* Ge-H cleavage, GeH2(SiH3)-H cluster for SiGe, HF2⁻ with NH4⁺, aqueous, explicit solvation by 3 extra waters, 1 molar etchant in preassociated form, direct channel, not via an adduct: ωB97M-V/C-PCM//B3LYP-D4 (remark: this method missed its lab check) ΔG of the reactant complex vs. separated reactants (25 °C) 38.0 kJ/mol, activation free energy ΔG‡ for Ge–H scission with Ge–F bond formation and H transfer at 25 °C (referenced to infinitely separated reactants) 134.2 kJ/mol, Gibbs free energy of the product complex relative to the separated reactants at 25 °C 21.6 kJ/mol
* the aqueous cleavage of the Al-P bond of AlCl2(H2O)-PH2 (a cluster model of AlP) by acid hydrolysis with H3O⁺, 3 further explicit waters, etchant at 1 mol/L, hydrolysis: ωB97M-V/SMD//B3LYP-D4 (remark: this method missed its lab check; includes the metal's uptake of water; the metal may hold too few waters) ΔG of the reactant complex vs. separated reactants (25 °C) 20.6 kJ/mol, free energy ΔG at 25 °C of the first activated complex, for transfer of H, taking the separated reactants as zero 46.0 kJ/mol, relative Gibbs free energy of the intermediate at 25 °C (bond not yet cleaved, nothing new on the metal centre apart from water, separated reactants = 0) -72.4 kJ/mol, Gibbs free energy of the product complex relative to the separated reactants at 25 °C -99.7 kJ/mol
* the aqueous cleavage of the Si-Si bond of SiH2(OH)-SiH3 (a cluster model of silicon) by water (helped by NH3), 3 further explicit waters, etchant at 1 mol/L, associative path: PBE0-D3(BJ)/SMD//B3LYP-D4 (remark: this method missed its lab check) ΔG of the reactant complex vs. separated reactants (25 °C) 10.5 kJ/mol, free energy of TS1 (Si–O formation with H transfer) relative to the isolated reactants at 25 °C 44.4 kJ/mol, Gibbs free energy of the first intermediate (adduct) relative to the separated reactants at 25 °C 40.6 kJ/mol, free energy of the Si–Si cleavage transition state TS2 at 25 °C relative to the reactants at infinite separation 52.7 kJ/mol, second-intermediate free energy referenced to the free reactants (bond broken, entering group bonded to the centre, 25 °C) 27.9 kJ/mol, ΔG(TS3, H transfer) vs. separated reactants at 25 °C 27.4 kJ/mol
* aqueous-phase reaction of OH⁻ with Si(SiH3)2(OH)-SiH3 (Si cluster model) that breaks the Si-Si bond, associative pathway, 4 additional explicit waters, etchant concentration 1 mol/L: ωB97M-V/C-PCM//B3LYP-D4 (remark: this method missed its lab check) ΔG of the reactant complex vs. separated reactants (25 °C) -17.3 kJ/mol, free energy of TS1 (Si–O formation with H transfer) relative to the isolated reactants at 25 °C 27.4 kJ/mol, Gibbs free energy of the first intermediate (adduct) relative to the separated reactants at 25 °C 7.6 kJ/mol, free energy of the Si–Si cleavage transition state TS2 at 25 °C relative to the reactants at infinite separation 19.8 kJ/mol, second-intermediate free energy referenced to the free reactants (bond broken, entering group bonded to the centre, 25 °C) -4.0 kJ/mol, ΔG(TS3, H transfer) vs. separated reactants at 25 °C 0.5 kJ/mol
* cleavage of the In–As bond by aqueous OH⁻ in the In(OH)2(H2O)-AsH2 cluster model of InAs, no added explicit water, 1 mol L⁻¹ etchant, hydrolytic cleavage path: LC-ωPBE-D3(BJ)/SMD//B3LYP-D4 (remark: this method missed its lab check; includes the metal's uptake of water; the metal may hold too few waters; with so few waters the separated reactants lie too high, so the etchant seems too reactive) ΔG of the reactant complex vs. separated reactants (25 °C) -73.6 kJ/mol, Gibbs free energy change from the isolated reactants to the first transition state, where the indium–oxygen bond forms and the indium–arsenic bond breaks, at 25 °C 29.8 kJ/mol, free energy of the intermediate referenced to the isolated reactants, bond broken with no new group other than water on the metal, T = 25 °C 25.4 kJ/mol, Gibbs free energy change from the isolated reactants to the second transition state (hydrogen transfer) at 25 °C 24.6 kJ/mol, Gibbs free energy of the product complex relative to the separated reactants at 25 °C -36.3 kJ/mol
* the aqueous cleavage of the Si-O bond of Si(OH)3-OB(OH)3⁻ (a cluster model of borosilicate glass) by H3PO4 with H3O⁺, 3 further explicit waters, etchant at 1 mol/L, its parts already together, associative path: ωB97M-V/SMD//B3LYP-D4 (remark: this method missed its lab check) ΔG of the reactant complex vs. separated reactants (25 °C) -38.3 kJ/mol, ΔG_TS1 relative to the sum of the isolated reactants (Si–O bond making, T = 25 °C) 15.4 kJ/mol, Gibbs free energy of the first intermediate (adduct) relative to the separated reactants at 25 °C 12.0 kJ/mol, Gibbs free energy change from the isolated reactants to the second transition state (hydrogen transfer) at 25 °C 18.0 kJ/mol, Gibbs free energy of the second intermediate (adduct) relative to the separated reactants at 25 °C 9.5 kJ/mol, relative Gibbs energy of TS3 (Si-O scission, 25 °C, separated reactants = 0) 10.8 kJ/mol
* cleavage of the Si–Si bond in the Si cluster model SiH(SiH3)2-SiH3 by HF in water, extra explicit H2O: 2, etchant: 1 mol/L, pathway: direct, no adduct: LC-ωPBE-D3(BJ)/SMD//B3LYP-D4 (remark: this method missed its lab check) ΔG of the reactant complex vs. separated reactants (25 °C) 30.8 kJ/mol, Gibbs free energy of the transition state (Si–F formation, Si–Si cleavage and 3 H transfers) relative to the separated reactants at 25 °C 148.5 kJ/mol, Gibbs free energy of the product complex relative to the separated reactants at 25 °C -23.5 kJ/mol
* breaking of the Si-O bond in Si(OH)2F-OH with H2PO4⁻ as the aqueous etching species, associative pathway, 3 additional explicit waters, etchant concentration 1 mol/L: ωB97M-V/C-PCM//B3LYP-D4 (remark: this method missed its lab check) ΔG of the reactant complex vs. separated reactants (25 °C) -10.6 kJ/mol, ΔG_TS1 relative to the sum of the isolated reactants (Si–O bond making, T = 25 °C) 11.9 kJ/mol, G_rel of the intermediate (adduct, 25 °C, separated reactants as reference) -2.1 kJ/mol, G(TS2) − G(separated reactants) for Si–O bond breaking with H transfer at 25 °C 23.5 kJ/mol, Gibbs free energy of the product complex relative to the separated reactants at 25 °C -9.0 kJ/mol
* aqueous etch step in which the Si-O bond of the Al-silicate cluster SiF3-OAl(OH)2(H2O) is acid-hydrolyzed with H3O⁺, associative pathway, 3 additional explicit waters, etchant concentration 1 mol/L: PBE0-D3(BJ)/SMD//B3LYP-D4 (remark: this method missed its lab check; includes the metal's uptake of water; the metal may hold too few waters; forms with a further bridge, which can be much lower, were left out) ΔG of the reactant complex vs. separated reactants (25 °C) -17.3 kJ/mol, free energy of TS1 (Si–O formation with H transfer) relative to the isolated reactants at 25 °C 2.5 kJ/mol, Gibbs free energy of the first intermediate (adduct) relative to the separated reactants at 25 °C -8.9 kJ/mol, G_rel of the 2nd TS (2 H transfers, T = 25 °C, zero at isolated reactants) 16.5 kJ/mol, Gibbs free energy of the second intermediate (adduct) relative to the separated reactants at 25 °C 1.9 kJ/mol, ΔG‡ for Si-O cleavage with H transfer via TS3 measured from the separated reactants at 25 °C 25.0 kJ/mol
* cleavage of the Si–N bond by aqueous H2F3⁻ in the Si(CH2SiH3)(OH)2-NHSiH3 cluster model of SiCN, associative pathway, 3 additional explicit waters, etchant concentration 1 mol/L: r2SCAN-D4/SMD//B3LYP-D4 (remark: this method missed its lab check) ΔG of the reactant complex vs. separated reactants (25 °C) 16.4 kJ/mol, ΔG_TS1 relative to the sum of the isolated reactants (Si–F bond making, T = 25 °C) 46.0 kJ/mol, G_rel of the intermediate (adduct, 25 °C, separated reactants as reference) -4.5 kJ/mol, Gibbs free energy of the product complex relative to the separated reactants at 25 °C -49.4 kJ/mol
* H3PO4-assisted hydrolysis of the Ge–Ge bond in the germanium cluster model Ge(GeH3)3-GeH3 in aqueous solution, extra explicit H2O: 3, etchant: 1 mol/L, pathway: direct, no adduct: ωB97M-V/SMD//B3LYP-D4 (remark: this method missed its lab check) ΔG of the reactant complex vs. separated reactants (25 °C) 27.4 kJ/mol, ΔG‡ of the first step (concerted Ge–O formation and Ge–Ge cleavage) measured from the separated reactants at 25 °C 176.7 kJ/mol, Gibbs free energy of the intermediate (bond cleaved, new group on the central atom) relative to the separated reactants at 25 °C 172.2 kJ/mol
* aqueous-phase oxidation of GeF3-SnH3 (a cluster representing GeSn) at the Ge-Sn bond by the HO2⁻ ion, reactants plus 3 explicit H2O, etchant conc. 1 M, multistep oxidative route: ωB97M-V/C-PCM//B3LYP-D4 (remark: this method missed its lab check) ΔG of the reactant complex vs. separated reactants (25 °C) 76.4 kJ/mol, Gibbs free energy of the first intermediate (adduct) relative to the separated reactants at 25 °C 12.7 kJ/mol, Gibbs free energy of the second intermediate (adduct) relative to the separated reactants at 25 °C -46.1 kJ/mol, relative Gibbs energy of TS3 (Ge-O scission, 25 °C, separated reactants = 0) -44.1 kJ/mol, Gibbs energy of the third reaction intermediate (adduct) minus the summed Gibbs energies of the individual reactants at 25 °C -53.4 kJ/mol, Gibbs energy of the fourth transition state relative to the separated reactants (Sn-O forms, Ge-Sn breaks and Ge-O breaks, 25 °C) -11.4 kJ/mol
* the aqueous cleavage of the In-N bond of In(OH)2(H2O)-NH2 (a cluster model of InN) by acid hydrolysis with H3O⁺, 3 further explicit waters, etchant at 1 mol/L, hydrolysis: ωB97M-V/C-PCM//B3LYP-D4 (remark: this method missed its lab check; includes the metal's uptake of water; the metal may hold too few waters) ΔG of the reactant complex vs. separated reactants (25 °C) -68.7 kJ/mol
* H3PO4 attack on a Si(OH)2F-OSiH3 cluster representing SiO2 with Si–O bond rupture in aqueous medium, associative pathway, 2 additional explicit waters, etchant concentration 1 mol/L: PBE0-D3(BJ)/SMD//B3LYP-D4 (remark: this method missed its lab check) ΔG of the reactant complex vs. separated reactants (25 °C) 5.5 kJ/mol, ΔG_TS1 relative to the sum of the isolated reactants (Si–O bond making, T = 25 °C) 32.0 kJ/mol, Gibbs free energy of the first intermediate (adduct) relative to the separated reactants at 25 °C 15.0 kJ/mol, Gibbs free energy change from the isolated reactants to the second transition state (hydrogen transfer) at 25 °C 50.2 kJ/mol, Gibbs free energy of the second intermediate (adduct) relative to the separated reactants at 25 °C 51.9 kJ/mol, Gibbs free energy of the product complex relative to the separated reactants at 25 °C 23.4 kJ/mol
* water-induced Si–O bond scission in aqueous Si(OH)F2-OSiH3 (a molecular model of SiO2), no extra explicit H2O, [etchant] = 1 M, associative mechanism: r2SCAN-D4/SMD//B3LYP-D4 (remark: this method missed its lab check) ΔG of the reactant complex vs. separated reactants (25 °C) -1.4 kJ/mol, ΔG_TS1 relative to the sum of the isolated reactants (Si–O bond making, T = 25 °C) 29.8 kJ/mol, G_rel of the intermediate (adduct, 25 °C, separated reactants as reference) 27.8 kJ/mol, G(TS2) − G(separated reactants) for Si–O bond breaking with H transfer at 25 °C 111.1 kJ/mol, Gibbs free energy of the product complex relative to the separated reactants at 25 °C 17.9 kJ/mol
* oxidation of the Cd–Te bond in the CdTe cluster model Cd(OH)(H2O)2-TeH by Br2 in aqueous solution, reactants plus 3 explicit H2O, etchant conc. 1 M, multistep oxidative route: LC-ωPBE-D3(BJ)/SMD//B3LYP-D4 (remark: this method missed its lab check; a structure keeps a stray imaginary mode; includes the metal's uptake of water; the metal may hold too few waters) ΔG of the reactant complex vs. separated reactants (25 °C) 8.7 kJ/mol, ΔG(INT1) relative to the separated reactants, bond intact and no new ligand but water on the metal, 25 °C -87.8 kJ/mol, G(INT2) − G(separated reactants), bond intact, oxidant split, no new ligand other than H2O on the metal, 25 °C -133.8 kJ/mol, Gibbs energy of the third intermediate relative to the separated reactants (with the bond whole and no new group other than water on the metal after the oxidant has split, 25 °C) -162.2 kJ/mol, Gibbs free energy of the product complex relative to the separated reactants at 25 °C -208.7 kJ/mol
* aqueous cleavage of the Si-O bond of Si(OH)2-O in the ring Si(OH)2O(SiH2O) (a cluster model of strained SiO2) by OH⁻ with N(CH3)4⁺, with 3 extra water molecules treated explicitly, 1 mol L⁻¹ preassembled etchant, via an associative pathway: PBE0-D3(BJ)/SMD//B3LYP-D4 (remark: this method missed its lab check) ΔG of the reactant complex vs. separated reactants (25 °C) -36.6 kJ/mol, Gibbs free energy of the first transition state (Si-O bond formation and 2 H transfers) relative to the separated reactants at 25 °C 0.2 kJ/mol, G_rel of the intermediate (adduct, 25 °C, separated reactants as reference) -53.2 kJ/mol, free energy of the second transition state (Si–O bond breaking) relative to the isolated reactants at 25 °C -44.6 kJ/mol, Gibbs free energy of the product complex relative to the separated reactants at 25 °C -126.0 kJ/mol
* aqueous cleavage of the Si-O bond of Si-OH at a corner of the cage Si4O6, whose other corners bear H (a cluster model of SiO2) by water (helped by H3PO4), associative pathway, 3 additional explicit waters, etchant concentration 1 mol/L: ωB97M-V/SMD//B3LYP-D4 (remark: this method missed its lab check) ΔG of the reactant complex vs. separated reactants (25 °C) 14.9 kJ/mol, ΔG_TS1 relative to the sum of the isolated reactants (Si–O bond making, T = 25 °C) 49.0 kJ/mol, Gibbs free energy of the first intermediate (adduct) relative to the separated reactants at 25 °C 36.0 kJ/mol, Gibbs energy of the third reaction intermediate (adduct) minus the summed Gibbs energies of the individual reactants at 25 °C 37.0 kJ/mol, ΔG(TS4) vs. separated reactants (Si–O cleavage, 25 °C) 47.4 kJ/mol, Gibbs free energy of the product complex relative to the separated reactants at 25 °C 18.2 kJ/mol
* the aqueous oxidation of the Si-H bond of SiH2(GeH3)-H (a cluster model of SiGe) by H2O2 with F⁻, 3 further explicit waters, etchant at 1 mol/L, its parts already together, multistep oxidation: ωB97M-V/SMD//B3LYP-D4 (remark: this method missed its lab check) ΔG of the reactant complex vs. separated reactants (25 °C) 24.7 kJ/mol, Gibbs free energy of the first transition state (Si-O bond formation and 2 H transfers) relative to the separated reactants at 25 °C 76.2 kJ/mol, G_rel of the intermediate (adduct, 25 °C, separated reactants as reference) 71.9 kJ/mol, relative Gibbs energy of TS2 at 25 °C (forming H-O, breaking Si-H and O-O, transferring H, separated reactants = 0) 130.5 kJ/mol, Gibbs free energy of the product complex relative to the separated reactants at 25 °C -395.3 kJ/mol
* Si–N bond breaking mediated by two HF in the SiCN model compound Si(CH3)3-NHSiH3 in water, with 3 extra water molecules treated explicitly, 1 mol L⁻¹ preassembled etchant, via an associative pathway: r2SCAN-D4/SMD//B3LYP-D4 (remark: this method missed its lab check) ΔG of the reactant complex vs. separated reactants (25 °C) 12.5 kJ/mol, free energy of TS1 (Si–F formation with H transfer) relative to the isolated reactants at 25 °C 37.0 kJ/mol, G_rel of the intermediate (adduct, 25 °C, separated reactants as reference) 18.5 kJ/mol, Gibbs free energy of the product complex relative to the separated reactants at 25 °C -36.7 kJ/mol
* scission of the Si-N bond of Si(NH2)(OH)2-NH2 (a Si3N4 model cluster) by H2PO4⁻ in aqueous solution, associative pathway, 3 additional explicit waters, etchant concentration 1 mol/L: ωB97M-V/SMD//B3LYP-D4 (remark: this method missed its lab check) ΔG of the reactant complex vs. separated reactants (25 °C) 9.9 kJ/mol, ΔG_TS1 relative to the sum of the isolated reactants (Si–O bond making, T = 25 °C) 27.7 kJ/mol, Gibbs free energy of the first intermediate (adduct) relative to the separated reactants at 25 °C 21.3 kJ/mol, Gibbs free energy change from the isolated reactants to the second transition state (hydrogen transfer) at 25 °C 27.2 kJ/mol, Gibbs free energy of the second intermediate (adduct) relative to the separated reactants at 25 °C -25.8 kJ/mol, relative Gibbs energy of TS3 (Si-N scission, 25 °C, separated reactants = 0) -17.8 kJ/mol
* NH3-assisted Si-N hydrolysis step in aqueous etching of SiCN (modeled by the Si(CH3)2(NH2)-NHSiH3 cluster), associative pathway, 3 additional explicit waters, etchant concentration 1 mol/L: LC-ωPBE-D3(BJ)/SMD//B3LYP-D4 (remark: this method missed its lab check) ΔG of the reactant complex vs. separated reactants (25 °C) 18.3 kJ/mol, free energy of TS1 (Si–O formation with H transfer) relative to the isolated reactants at 25 °C 83.9 kJ/mol, G_rel of the intermediate (adduct, 25 °C, separated reactants as reference) 16.9 kJ/mol, Gibbs free energy ΔG at 25 °C of the second transition state, involving cleavage of the Si–N bond and 2 hydrogen transfers, referenced to infinitely separated reactants 59.9 kJ/mol, Gibbs free energy of the product complex relative to the separated reactants at 25 °C -7.9 kJ/mol
* Si–C bond cleavage in the SiC or SiCO cluster model SiF3-CH2CH2SiH3 by F⁻ in aqueous solution, associative pathway, 3 additional explicit waters, etchant concentration 1 mol/L: DLPNO-CCSD(T)/CBS//B3LYP-D4 plus ωB97M-V/SMD solvation (remark: this method missed its lab check) ΔG of the reactant complex vs. separated reactants (25 °C) 31.4 kJ/mol, Gibbs energy of the first transition state relative to the separated reactants (Si-F forms and Si-O forms, 25 °C) 97.4 kJ/mol, G_rel of the intermediate (adduct, 25 °C, separated reactants as reference) 25.2 kJ/mol, free energy of the second transition state (Si–C bond breaking and hydrogen transfer) relative to the isolated reactants at 25 °C 131.0 kJ/mol, Gibbs free energy of the product complex relative to the separated reactants at 25 °C -108.8 kJ/mol
* NH3-assisted Si-Ge hydrolysis step in aqueous etching of SiGe (modeled by the SiH2(OH)-GeH3 cluster), associative pathway, 3 additional explicit waters, etchant concentration 1 mol/L: LC-ωPBE-D3(BJ)/SMD//B3LYP-D4 (remark: this method missed its lab check) ΔG of the reactant complex vs. separated reactants (25 °C) 17.4 kJ/mol, free energy of TS1 (Si–O formation with H transfer) relative to the isolated reactants at 25 °C 45.2 kJ/mol, Gibbs free energy of the first intermediate (adduct) relative to the separated reactants at 25 °C 37.9 kJ/mol, free energy of the second transition state (Si–Ge bond breaking) relative to the isolated reactants at 25 °C 59.1 kJ/mol, second-intermediate free energy referenced to the free reactants (bond broken, entering group bonded to the centre, 25 °C) 23.6 kJ/mol, ΔG(TS3, H transfer) vs. separated reactants at 25 °C 31.6 kJ/mol
* the aqueous cleavage of the Si-C bond of Si(OH)F2-CH2SiH3 (a cluster model of SiC or SiCO) by OH⁻ with N(CH3)4⁺, 3 further explicit waters, etchant at 1 mol/L, its parts already together, associative path: LC-ωPBE-D3(BJ)/SMD//B3LYP-D4 (remark: this method missed its lab check) ΔG of the reactant complex vs. separated reactants (25 °C) -30.9 kJ/mol, Gibbs free energy of the first transition state (Si-O bond formation and 2 H transfers) relative to the separated reactants at 25 °C 28.4 kJ/mol, G_rel of the intermediate (adduct, 25 °C, separated reactants as reference) -35.4 kJ/mol, free energy of the second transition state (Si–C bond breaking and hydrogen transfer) relative to the isolated reactants at 25 °C 98.8 kJ/mol, Gibbs free energy of the product complex relative to the separated reactants at 25 °C -130.2 kJ/mol
* aqueous cleavage of the Ti-N bond of Ti(OOH)(OH)2-NHTi(OH)3 (a cluster model of titanium nitride in peroxide) by HCl, via initial addition of the incoming ligand to the metal, 1 M etchant as a preformed complex, 3 added explicit waters: LC-ωPBE-D3(BJ)/SMD//B3LYP-D4 (remark: this method missed its lab check; includes the metal's uptake of water; the metal may hold too few waters; forms with a further bridge, which can be much lower, were left out) ΔG of the reactant complex vs. separated reactants (25 °C) -57.9 kJ/mol, ΔG_TS1 relative to the sum of the isolated reactants (Ti–Cl bond making, T = 25 °C) -24.4 kJ/mol, Gibbs free energy of the intermediate (bond intact, new non-water ligand on the metal) relative to the separated reactants at 25 °C -30.7 kJ/mol, Gibbs free energy of the product complex relative to the separated reactants at 25 °C -111.5 kJ/mol
* H3PO4-mediated hydrolytic cleavage of the Si–Si bond of the silicon model cluster SiH2F-SiH3 in water, associative pathway, 3 additional explicit waters, etchant concentration 1 mol/L: ωB97M-V/SMD//B3LYP-D4 (remark: this method missed its lab check) ΔG of the reactant complex vs. separated reactants (25 °C) 24.9 kJ/mol, free energy of TS1 (Si–O formation with H transfer) relative to the isolated reactants at 25 °C 92.8 kJ/mol, Gibbs free energy of the first intermediate (adduct) relative to the separated reactants at 25 °C 67.9 kJ/mol, second-intermediate free energy referenced to the free reactants (bond broken, entering group bonded to the centre, 25 °C) 94.1 kJ/mol, Gibbs free energy of the product complex relative to the separated reactants at 25 °C -87.9 kJ/mol
* reaction of Si(SiH3)(OH)2-H with H3O⁺ in water that cleaves the Si-H bond by acid hydrolysis (cluster model of silicon), extra explicit H2O: 3, etchant: 1 mol/L, pathway: direct, no adduct: ωB97M-V/SMD//B3LYP-D4 (remark: this method missed its lab check; probably too high, as the hydronium must stay beside the bond) ΔG of the reactant complex vs. separated reactants (25 °C) 30.7 kJ/mol, G(TS) − ΣG(isolated reactants) at 25 °C for Si–O formation and Si–H scission with transfer of 2 H 113.7 kJ/mol, Gibbs free energy of the product complex relative to the separated reactants at 25 °C -45.0 kJ/mol
* the aqueous cleavage of the Mo-N bond of MoO2(OH)-NHMoO2OH (a cluster model of the oxidised surface of a nitride of Mo) by HF2⁻, 3 further explicit waters, etchant at 1 mol/L, a path on which the metal first binds the new group: r2SCAN-D4/SMD//B3LYP-D4 (remark: this method missed its lab check; includes the metal's uptake of water; the metal may hold too few waters; forms with a further bridge, which can be much lower, were left out) ΔG of the reactant complex vs. separated reactants (25 °C) -39.7 kJ/mol, ΔG_TS1 relative to the sum of the isolated reactants (Mo–F bond making, T = 25 °C) -16.0 kJ/mol, Gibbs free energy of the intermediate (bond intact, new non-water ligand on the metal) relative to the separated reactants at 25 °C -45.9 kJ/mol, free energy of the second transition state (Mo–N bond breaking) relative to the isolated reactants at 25 °C -43.5 kJ/mol, Gibbs free energy of the product complex relative to the separated reactants at 25 °C -122.8 kJ/mol
* Ga-O bond cleavage by HCl in aqueous solution in Ga(OH)2(H2O)-OZn(OH)(H2O)2 (a cluster model for In, Ga, Zn or Sn oxides such as IGZO or ITO), via initial addition of the incoming ligand to the metal, 1 M etchant as a preformed complex, 3 added explicit waters: LC-ωPBE-D3(BJ)/SMD//B3LYP-D4 (remark: this method missed its lab check; includes the metal's uptake of water; the metal may hold too few waters; forms with a further bridge, which can be much lower, were left out) ΔG of the reactant complex vs. separated reactants (25 °C) -63.0 kJ/mol, ΔG_TS1 relative to the sum of the isolated reactants (Ga–Cl bond making, T = 25 °C) -36.2 kJ/mol, Gibbs free energy of the intermediate (bond intact, new non-water ligand on the metal) relative to the separated reactants at 25 °C -45.3 kJ/mol, Gibbs free energy of the product complex relative to the separated reactants at 25 °C -38.2 kJ/mol
* OH⁻-induced splitting of the Al–O bond in a water-solvated aluminum silicate cluster (Al(OH)2(H2O)-OSi(OH)3), hydrolysis in 1 M etchant with 3 extra explicit solvent waters: PBE0-D3(BJ)/SMD//B3LYP-D4 (remark: this method missed its lab check; includes the metal's uptake of water; the metal may hold too few waters; forms with a further bridge, which can be much lower, were left out) ΔG of the reactant complex vs. separated reactants (25 °C) -74.5 kJ/mol, Gibbs free energy of activation for Al–O bond cleavage at 25 °C relative to the separated reactants -15.8 kJ/mol, Gibbs free energy of the product complex relative to the separated reactants at 25 °C -60.9 kJ/mol
* the aqueous oxidation of the Si-Si bond of SiF2-Si on an edge of a ten-atom cage cut from silicon and capped with H, as on a (100) face (a cluster model of silicon) by H2SO5, 3 further explicit waters, etchant at 1 mol/L, its parts already together, multistep oxidation: ωB97M-V/SMD//B3LYP-D4 (remark: this method missed its lab check) ΔG of the reactant complex vs. separated reactants (25 °C) 31.2 kJ/mol, free energy of TS1 (Si–O formation with H transfer) relative to the isolated reactants at 25 °C 71.5 kJ/mol, G_rel of the intermediate (adduct, 25 °C, separated reactants as reference) 63.0 kJ/mol, relative Gibbs energy of TS2 at 25 °C (forming Si-O, breaking Si-Si and O-O, transferring H, separated reactants = 0) 82.0 kJ/mol, Gibbs free energy of the product complex relative to the separated reactants at 25 °C -502.7 kJ/mol